First-principles data

We ran BEEF-vdW on substitutional arsenic on the tellurium site in Ga₂S₂Te [I4₁md, no. 109] (1 of 6 replaced) and found that its total magnetic moment per cell is 1 Bohr magnetons and its largest local spin magnetic moment μ_spin is 0.372 Bohr magnetons.
We ran DFT-PBEsol on substitutional oxygen on the fluorine site in KFeFCl₂ [P4/mmm, no. 123] (1 of 6 replaced) (remark: doubtful) and found that its total magnetic moment per cell is 0.000 Bohr magnetons and its largest local spin magnetic moment μ_spin is 3.303 Bohr magnetons.
When a neutral phosphorus vacancy defect in NaAlPH [P6₃mc, no. 186] (supercell of 72 atoms) is calculated with DFT-PBEsol (remark: doubtful), the total magnetic moment per cell is 0.500 Bohr magnetons and the largest local spin magnetic moment μ_spin is 0.013 Bohr magnetons.
We ran LDA+U on Ta substituting for Os in Rb2OsF2Br4 [C2/m] (1 in 4) (remark: doubtful: the moment doesn't fit the electron count, so bands are partly filled on this k-mesh) and found that its total magnetic moment per cell is 6.134 Bohr magnetons and its largest local spin magnetic moment μ_spin is 1.330 Bohr magnetons.
When substitutional mercury on the aluminum site (site 1 of 2) in ordered In₀.₇₅Al₀.₂₅N [Pm, no. 6] (1 of 4 replaced) is calculated with r2SCAN+rVV10, the total magnetic moment per cell is 0.987 Bohr magnetons and the largest local spin magnetic moment μ_spin is 0.357 Bohr magnetons.
When a neutral Cl interstitial in CsMnBiCl6 [P312] (27-atom cell) is calculated with DFT (LDA), the total magnetic moment per cell is 14 Bohr magnetons and the largest local spin magnetic moment μ_spin is 4.758 Bohr magnetons.
We ran mBJ on a neutral Ne interstitial in BaCrSeO6 [C2] (27-atom cell) and found that its total magnetic moment per cell is 6 Bohr magnetons and its largest local spin magnetic moment μ_spin is 1.715 Bohr magnetons.
When substitutional vanadium on the copper site in orthorhombic copper germanium selenide [Imm2, no. 44] (1 of 10 replaced) is calculated with hybrid DFT (HSE06), the total magnetic moment per cell is 2.149 Bohr magnetons and the largest local spin magnetic moment μ_spin is 2.263 Bohr magnetons.